{"compound": "cubic SnPdLuLi", "space_group": "F4̄3m, no. 216", "method": "LDA", "remark": "doubtful", "mean electronic relative permittivity": 20.41, "long-wavelength refractive index (mean over directions)": 4.518}
{"compound": "tetragonal VCu₂MgTe₄", "space_group": "I4̄2m, no. 121", "method": "HSE06", "formation energy [eV per atom]": -0.44}
{"compound": "monoclinic Al₄MoTi₃", "space_group": "C2, no. 5", "method": "r2SCAN", "volume [Å³ per atom]": 15.8}
{"compound": "tetragonal GaInCu₂Se₄", "space_group": "I4̄, no. 82", "method": "HSE06", "computed band gap [eV]": 1.14}
{"compound": "cubic Al₂Ni", "space_group": "Fm3̄m, no. 225", "method": "PBEsol", "remark": "doubtful", "density of states within about 0.4 eV of the Fermi level [states/eV per atom]": 0.387}
{"compound": "hexagonal ScHf₂N", "space_group": "P6₃/mmc, no. 194", "system": "-1.2% [112̄0] uniaxial strain", "method": "PBEsol", "density of states within about 0.2 eV of the Fermi level [states/eV per atom]": 1.044, "energy relative to the unstrained cell [meV/atom]": 1.864, "uniaxial stress, positive in tension [GPa]": -2.754}
{"compound": "Pb3ZnSTe3", "space_group": "R3m", "method": "PBEsol", "bulk modulus [GPa]": 52}
{"compound": "rhombohedral VTaNb₂C₄", "space_group": "R3̄m, no. 166", "method": "PBEsol", "elastic constant C33 [GPa]": 551.1, "elastic constant C44 [GPa]": 250.8, "Poisson's ratio (Hill average)": 0.227, "longitudinal speed of sound in a polycrystal [km/s]": 8.130, "transverse speed of sound in a polycrystal [km/s]": 4.830, "elastic Debye temperature [K]": 728.3}
{"compound": "hexagonal Au₂TiMgSi₂", "space_group": "P6̄m2, no. 187", "method": "MACE-MPA-0 (machine-learned potential)", "shear modulus (Hill average) [GPa]": 41.78, "Young's modulus (Hill average) [GPa]": 110.0, "elastic constant C11 [GPa]": 179.6, "elastic constant C12 [GPa]": 89.18, "elastic constant C13 [GPa]": 74.27, "elastic constant C33 [GPa]": 106.3}
{"compound": "tetragonal Cs₃O₄F", "space_group": "I4/mmm, no. 139", "method": "r2SCAN", "formation energy [eV per atom]": -1.31}
{"compound": "hexagonal LiKRbP", "space_group": "P6₃mc, no. 186", "method": "HSE06", "volume [Å³ per atom]": 31.3}
{"compound": "rhombohedral Ta₄Ti", "space_group": "R3̄m, no. 166", "method": "PET-OMAD-S (machine-learned potential)", "remark": "without LO-TO splitting", "highest zone-center phonon [cm⁻¹]": 192}
{"compound": "1T-TiS2", "space_group": "P-3m1", "method": "HSE06+D3(BJ)", "computed band gap [eV]": 0.39, "lab value": "band gap 0.3 eV (CdI2 type, single crystal)"}
{"compound": "MnCo", "space_group": "Pmma", "method": "PET-OMAD-S (machine-learned potential)", "volume [Å³ per atom]": 10.0}
{"compound": "Li2Pb2PSb", "space_group": "R3m", "method": "SevenNet-0 (machine-learned potential)", "lowest optical phonon at the zone centre (negative if imaginary) [cm⁻¹]": 18.93}
{"compound": "triclinic Hg₂Cd₃MgSe₂Te₄", "space_group": "P1, no. 1", "method": "r²SCAN+D3(BJ)", "volume [Å³ per atom]": 32.2}